DFT results

2H-SiC [P63mc], (11-20) surface, 4.6 Å film, hydrogen-capped by DFT (PBEsol) → CBM depth below vacuum 2.0 eV
trigonal copper monoiodide (CuI) [No. 156], freestanding sheet, 3 ML by HSE06 hybrid DFT → CBM depth below vacuum 2.6 eV; vs measured: CuI (F-43m): electron affinity = 3 eV
Hg2GeO4 [Fddd], sheet, 1 layer by DFT-LDA (remark: doubtful: it relaxed to a cell whose proportions differ from the given one's by over 8%) → CBM depth below vacuum 4.5 eV
zincblende magnesium telluride(110) surface, 4.6 Å slab by DFT (PBE) → CBM depth below vacuum 3.1 eV
SnPtS4, freestanding sheet by HSE06 hybrid DFT → CBM depth below vacuum 4.5 eV
wurtzite magnesium monoxide(10-10) surface [No. 186], 11.4 Å slab by DFT (PBE) → CBM depth below vacuum 2.5 eV; vs measured: MgO (Fm-3m): electron affinity = 1 eV
monoclinic W2S3Se [No. 11], freestanding sheet, 1 ML by TPSS (remark: doubtful) → CBM depth below vacuum 3.5 eV
trigonal SnSiGe2(11-20) surface [No. 156], slab thickness 8.2 Å, H-passivated by DFT (PBEsol) → CBM depth below vacuum 3.5 eV
zincblende tin monocarbide(110) surface [No. 216], slab thickness 5.3 Å, H-passivated by HSE06@PBE → CBM depth below vacuum 2.1 eV
rhombohedral Ga2Al3P4As(11-20) surface [No. 160], 3.9 Å slab by DFT (PBE) → CBM depth below vacuum 3.7 eV
4H-Ge [P63/mmc], (0001) surface, 13.1 Å film, hydrogen-capped by HSEsol → CBM depth below vacuum 3.9 eV
In3P2Sb [Imm2], (010) surface, 12.9 Å film by HSE06 hybrid DFT → CBM depth below vacuum 3.8 eV
Sc2SnO5, (001) film, about 10 Å thick (on the ordered crystal's own axes) by rSCAN → CBM depth below vacuum 1.8 eV
rhombohedral InGa2AlSb4(11-20) surface [No. 160], 4.4 Å slab by r2SCAN meta-GGA → CBM depth below vacuum 3.7 eV
monoclinic Mg2ZnO3(010) surface [No. 12], 9.1 Å slab by PBE+D3(BJ) → CBM depth below vacuum 3.9 eV
In2PBr [Pmn21], sheet, 2 layers by PBE+D3(BJ) → CBM depth below vacuum 5.3 eV